Formula; System; Method; Remark; Result
isolated Kr⁰–I⁰ atom pair; lowest-energy state found, classical scattering from the repulsive branch, as a function of c.m. collision energy; scalar-relativistic ωB97M-V; not checked against measurements; "diffusion cross-section Q⁽¹⁾ at E = 100 eV 5.69 Å²; diffusion cross-section Q⁽¹⁾ at E = 300 eV 3.43 Å²; diffusion cross-section Q⁽¹⁾ at E = 1000 eV 1.85 Å²; diffusion cross-section Q⁽¹⁾ at E = 3000 eV 0.964 Å²"
the reaction SiH2OC(CH3)(CHC(CH3)(O))* → SiHOC(CH3)(CHC(CH3)(O))* + H* on Si-terminated IrSi(011) (axes b < a < c); -; harmonic transition-state theory on RPBE//rev-vdW-DF2; -; "base-10 logarithm of the forward reaction rate constant in s⁻¹ at 200 °C 11.9; base-10 logarithm of the forward reaction rate constant in s⁻¹ at 300 °C 12.1; base-10 logarithm of the forward reaction rate constant in s⁻¹ at 400 °C 12.3; log10 of the reverse rate constant in s⁻¹ at 300 °C, per site at unit coverages 10.1"
(Zn, Ta)-codoped AlN in the rocksalt structure (16.7% and 8.33% of cation sites, respectively); zero pressure, one Al36Zn8Ta4N48 SQS; LDA; not checked against measurements; lattice constant a 4.104 Å
a 4-atom Sb cluster on Mo(110); lowest form found, unreacted with the surface; PBEsol; "the same calculation in r2SCAN+rVV10 missed its lab check; a much lower form may have been missed"; "island binding energy per atom with respect to well-separated adatoms (> 0 if bound) -0.19 eV; detachment energy of one atom to an isolated adatom -0.44 eV; average energy per atom needed to remove all atoms of the cluster from the surface to vacuum as free atoms 4.84 eV; splitting energy into 2-atom + 2-atom adsorbed clusters -0.45 eV"
CH2CHO(ads) → CH2CO(ads) + H(ads) on the Cu(111) surface; -; harmonic transition-state theory on rev-vdW-DF2; this method missed its lab check on barriers; "base-10 logarithm of the forward reaction rate constant in s⁻¹ at 200 °C 4.3; base-10 logarithm of the forward reaction rate constant in s⁻¹ at 300 °C 6.0; base-10 logarithm of the forward reaction rate constant in s⁻¹ at 400 °C 7.3; log10 of the reverse rate constant in s⁻¹ at 300 °C, per site at unit coverages 9.5"
Pca2₁ ZrO2 with La on 12.5% and Ta on 12.5% of the cation sites; zero pressure, one Zr24La4Ta4O64 SQS; LDA; not checked against measurements; ε∞ (mean) 5.53
m-HfO2(-111) fluorinated to 18.3 F per nm²; reaction Hf* + 4 F* + CO(g) → Hf vacancy + HfF4(CO)(g) at a top Hf atom (originally bonded to already come out onto the surface, 6.3 Å from its site, and has 6 F), reconstructed surface, 1.31 nm² cell; rev-vdW-DF2//r²SCAN+rVV10; "not checked against measurements; the surface has many rebuilt forms, and lower ones may exist; the surface is metastable, as it has a lower form"; energy change of the overall reaction per etched atom 1.96 eV
amorphous HfAl2O5 network; reaction Hf-O + H2O → Hf-OH + H-O of one molecule with one Hf-O bond, at one 2.07 Å bond picked for a low transition state, with the attacked Hf bonded to 7 O, and the leaving O to 2 Al and 1 Hf at angles of 103° and 104° to the bond, in the product; r²SCAN+rVV10; "a learned potential made the glass; other bonds change too; the attacked bond doesn't fully break"; "net charge on the attacked Hf by Bader partitioning 2.63 e; Bader charge on the leaving O atom -1.44 e; Bader charge of the oxygen from the molecule -1.27 e; QTAIM charge of the transferred H atom 0.66 e"
amorphous form of Ga2O3; "O atom (bonded to 4 Ga; 2.96 Å from the defect) at an O vacancy holding one H (charge -1; as H on metal; the missing O was bonded to 3 Ga; nearest metals Ga at 1.6 Å, Ga at 1.6 Å, Ga at 2.1 Å, Ga at 3.3 Å and Ga at 3.4 Å)"; HSE06 on r²SCAN geometries; "such values missed their lab check; a learned potential made the glass; metals trap two of the electrons, and in HSE06 such forms are almost never as stable as charge +1"; ¹⁷O quadrupolar coupling constant C_Q 1.29 MHz
khatyrkite (copper dialuminide); substitutional Ti impurity at the Cu site; PBEsol; not checked against measurements; "relaxation volume ΔV_rel 10.5 Å^3; strain derivative of the formation energy under tensile biaxial strain in the (001) plane -93 meV/%; formation energy change per unit tensile strain under [100] uniaxial stress -31 meV/%"
bilayer heterostructure of H-MoSTe atop WSe2 (stacking sequence AbA BaB, S-Mo-Te with S at the interface); stacking sequence read from the bottom up, capital letters denote anions, lattice-matched by strain; optB86b-vdW; "not checked against measurements; sensitive to the choice of valence shells"; van der Waals gap (distance between facing atomic planes) 3.096 Å
tantalum segregated at the Mo(110)∥Si-terminated 3C-SiC(111) coincidence interface; area per solute 0.84 nm², supercell with 6:5 surface cells, rotation angle 19.5°, in-plane strains in SiC of 2.3% and 0.2%; RPBE; "not checked against measurements; an idealized interface, with no sites tried inside the SiC"; energy change on moving the solute from a substitutional site in bulk Mo to the most stable segregation site -0.08 eV